First-principles data

Calculations on V_{Al}–Si_{Al} in wurtzite aluminum nitride in P63mc (C1-symmetric defect with net charge +1) with RPBE at r2SCAN's lattice (remark: the ground state's spin is unsure) yield a smallest bond length r(Si–N) at the defect centre of 1.736 Å.